Simulation summary

Compound & Case & Theory & Remark & Result \\
\hline
4H-SiC(0001) surface with each topmost Si atom terminated by one H atom & etch step (*C)3SiH + H2O(g) → (*C)2SiH(OH) + *CH (H2O breaking the Si-C back bond), 0.98 nm² supercell & r²SCAN+rVV10 & this method missed its lab check on barriers; on the hexagonally stacked one of this polytype's two terraces & activation energy from the adsorbed state 2.32 eV; ΔETS vs. isolated reactants 2.22 eV; reverse barrier height 1.32 eV; overall Ea (max. rise from any state to a later state) 2.32 eV \\
F-43m InP containing 6.1×10²⁰ cm⁻³ of Be_In defects (3.12% of In sites) & periodically repeated neutral impurity, at the pure host's r2SCAN+rVV10 lattice constants, SOC not included & TASK on r²SCAN geometries & the same calculation in HSE06 missed its lab check & calculated band gap change of the undoped host at the same hole concentration in a jellium background 0.015 eV; blue shift of the absorption edge of the undoped host at the same hole concentration in jellium 0.343 eV; optical effective mass of the undoped host with the same number of holes in a jellium background 0.500 m_0; unscreened plasma energy of the pristine host with as many holes and a uniform compensating background charge 1.30 eV \\
hydroxylated m-HfO₂(1̄11) slab with 2.3 singly coordinated and 2.3 bridge-bonded OH groups per nm² of surface & Hf atom (in C6H18HfN3; bonded to 3 N, and to 2 O of the surface) of the adsorbed product of the step O-H* + HfCp(NMe2)3 → O-Hf(NMe2)3* + CpH, adsorbed at an areal density of 0.76/nm² & r²SCAN ΔSCF on r²SCAN+rVV10 geometries & its lab check passed, but had no case like this; its calibration, in a metal, may not carry over; the product may have lower forms; less sure for a transition metal in a compound & hafnium 4f7/2 ionisation energy referred to the adsorbate-free surface's vacuum level after calibration against a single measured line 20.61 eV \\
dissociative ionization of gas-phase SeF₅ by electron impact to give SeF₄⁺ + F + 2e⁻ & - & PBE0-D3(BJ)//ωB97X-D3(BJ) & not checked against measurements & thermodynamic threshold energy at 0 K 13.55 eV \\
diamond (C) & complex formed by H in an interstitial position and the C self-interstitial, most stable configuration of each charge state & HSE06 & - & lowest of the three principal elastic dipole components, charge -1, Fermi level pinned to the VBM (positive = lattice dilation) 19.2 eV; elastic dipole tensor, middle principal component, q = -1, EF at VBM, positive if the defect expands the lattice 22.0 eV; maximum principal elastic dipole, charge -1, EF − E_VBM = 0 (positive for expansion) 71.0 eV \\
beta-N₄Si₃ & substitutional Fe impurity at the Si site, spin-polarized, total moment 4 μB at charge state 0 and 5 μB at charge state -1 & DD-r²SCAN & the spin is unsure; may be a broken-symmetry spin state; from an extrapolated curve; such barriers missed their lab check, and real ones can be far lower & classical activation energy for hole capture at charge -1, from the CC diagram 0.12 eV \\
•Si≡Si3 defect near the Si₂N₂O/Si(001) interface & 1.0 Å into the Si from interface 2, total charge 0, reaction: Si-H + H2O → Si-OH + H2 & r2SCAN & one path at one site in one model; the bonds that change differ from those named; not checked against measurements & ETS − EIS 1.27 eV; reverse reaction barrier 1.23 eV; reaction energy 0.04 eV \\
second intermediate in the aqueous cleavage of the Si-O bond of SiF2-O in the ring SiF2O(SiH2O) (a cluster model of strained SiO2) by HF2⁻ & 3 further explicit waters, etchant at 1 mol/L, associative path; at this point: adduct & B3LYP-D4/C-PCM & - & Si(central)–O(leaving) bond length 1.968 Å \\